Q: What does LAK give for Mg3Te2Se in Immm?
A: The m_h* (harmonic average over directions) is 0.517 m₀ and the mixing enthalpy with respect to Fm-3m MgSe and Fm-3m MgTe is 27.67 meV per atom.

Q: What does r2SCAN give for SnCaBa2Te4 in P2/m?
A: The m_h* (harmonic average over directions) is 0.637 m₀.

Q: What does LDA give for a two-dimensional crystal of TlCaBr3 in P21/m (2L)?
A: The m_h* (harmonic average over directions) is 2.125 m₀.

Q: What does HSE06 give for BaPbTi2O6 in Pmm2?
A: The m_h* (harmonic average over directions) is 0.613 m₀.

Q: What does LDA give for AuK2Rb2Br2Cl in P2/m (remark: doubtful)?
A: The m_h* (harmonic average over directions) is 1.443 m₀.

Task: estimate the r2SCAN+rVV10 result for ordered GeSe0.5Te0.5 in Pmc21.
Answer: m_h* (harmonic average over directions) 0.458 m₀

Q: What does PBEsol give for Lu2TaNbO8 in P2?
A: The m_h* (harmonic average over directions) is 1.725 m₀ and the mixing enthalpy with respect to P2/c LuTaO4 and P2/c LuNbO4 is 0.280 meV per atom.

Task: estimate the PBEsol result for HfK2H4F2 in Amm2.
Answer: m_h* (harmonic average over directions) 1.737 m₀, G_VRH 28.91 GPa, Young's modulus (Voigt–Reuss–Hill average) 71.85 GPa, highest Γ-point phonon frequency of the simulation cell 1396 cm⁻¹, isotropic Poisson ratio (VRH) 0.243 and polycrystalline longitudinal elastic wave velocity v_l 4.385 km/s